Computed values

LaIrAs (I4_1md); DFT (PBEsol); electrical resistivity of a square nanowire 8 nm wide at 300 K 148.4 μΩ cm
Sr2MgH6 (P-3m1); r2SCAN+rVV10; D_calc 3.18 g cm⁻³; energy above the lowest-energy combination of other phases -1 meV per atom; cohesive energy per atom 2.76 eV/atom
SnO2 (P2/m); DFT-LDA; total magnetic moment per atom 0.00 Bohr magnetons per atom
KScSe2 (R-3m); HSE06 hybrid DFT; calculated minimum vertical gap between the valence and conduction bands 3.10 eV
Na3Sn2Bi (P4/mmm); r2SCAN+rVV10; principal plasma energy ratio ħω_p,mid/ħω_p,max 1
URe2B2C (Immm); r2SCAN meta-GGA; E_f -0.26 eV/atom
Rb3AuSn4 (Pmmn); r2SCAN meta-GGA; VB1–VB2 splitting at the VBM 0.00 eV; electron Fermi surface complexity factor 2.3
Ba2IrO4 (I4/mmm); r2SCAN, for the best-conducting or the mean polarisation; lowest plasmon resonance energy (max-conductivity or avg. polarization) 1.30 eV